Calculated properties

We ran PET-OMat-S+D3(BJ) (machine-learned potential) on Zn4Si4Bi6SbP [P1] and found that its volume is 28 Å³/atom.
When the V(Y)[0] defect in ZrYPSe [R3m, #160] (calculated in a cell of 28 atoms) is calculated with BLYP, the DOS near EF (about ±0.4 eV) is 0.393 states/eV per atom.
When the Sb(Te) defect (next to 5 Pb and 1 Sn) in HgSn₂Pb₃Te₆ [Pm, #6] (sublattice concentration 1/12) is calculated with HSEsol (remark: doubtful: the cells may differ in a second way, such as a distortion that only some of them made, so their differences needn't come from the stated change), the DOS near EF (about ±0.4 eV) is 0.274 states/eV per atom.
When a 2D sheet of Ta₂NiS₆ [C2/m, #12] (1 layer thick) is calculated with r²SCAN+rVV10 (remark: doubtful: it includes the strain energy of another functional's geometry), the formation energy per atom is -1.0 eV/atom.
When the Ta(Ti) defect in ordered Hf₀.₅Ti₀.₅IrCoZn [P4̄m2, #115] (sublattice concentration 1/4) is calculated with hybrid DFT (HSE06), the DOS near EF (about ±0.4 eV) is 0.331 states/eV per atom.
We ran r²SCAN+SOC on Sc3PtZn3Si2 [P-62m] and found that its DOS near EF (about ±0.2 eV) is 0.360 states/eV per atom.
We ran DFT-PBEsol on AlCd₂AgS₄ (100) [I4̄2m, #121] (11.5 Å thick) and found that its electron affinity χ is 5.0 eV.
When the Be(Te) defect in hexagonal gallium(II) telluride (25% Be-doped) is calculated with r²SCAN+rVV10, the calculated energy of the lowest unoccupied state relative to the highest occupied state is 0.000 eV.